Simulation summary

C32H32CuN2O10 [P-1] | r²SCAN+rVV10 | C45 -3.5 GPa | C46 2.6 GPa | C56 -0.4 GPa
MnCu₅Ga₂ [#123] | r2SCAN | C11 244 GPa | C12 37.8 GPa | C13 126 GPa | C33 158 GPa | C44 101 GPa | C66 4.6 GPa
Ti₃Cu₂Ga₄ [#12] | r2SCAN | C44 90.3 GPa | C55 80.7 GPa | C66 88.1 GPa | C15 -12.0 GPa | C25 -6.5 GPa | C35 -17.4 GPa
Sr₃Ir₇Ga₂ [#166] | r2SCAN | C11 264 GPa | C12 117 GPa | C13 107 GPa | C33 298 GPa | C44 56.1 GPa | C14 7.5 GPa
C₇H₇N₃O₂S [#2] | r²SCAN+rVV10 | C24 0.3 GPa | C25 0.8 GPa | C26 8.6 GPa | C34 -0.1 GPa | C35 -2.4 GPa | C36 1.2 GPa
BaCu2 [I41/amd] | r2SCAN | C11 66.6 GPa | C12 29.4 GPa | C13 31.7 GPa | C33 68.5 GPa | C44 19.9 GPa | C66 21.0 GPa
Zr₂GaN [#194] | r2SCAN | C11 284 GPa | C12 90.1 GPa | C13 99.3 GPa | C33 260 GPa | C44 110 GPa
IrPd3B2 [C2/m] | r2SCAN | C11 278 GPa | C12 199 GPa | C13 134 GPa | C22 224 GPa | C23 140 GPa | C33 338 GPa
CeRhAl [#62] | r2SCAN | C11 116 GPa | C12 84.7 GPa | C13 63.2 GPa | C22 147 GPa | C23 81.5 GPa | C33 139 GPa
Ca₆Zn₅Ga [#65] | r2SCAN | C44 36.7 GPa | C55 37.5 GPa | C66 15.9 GPa
Sc₂HfZr₂ [#63] | r2SCAN | C44 44.9 GPa | C55 48.3 GPa | C66 45.2 GPa
Pb₃Ga₁₀GeO₂₀ [#12] | r2SCAN | C46 -0.4 GPa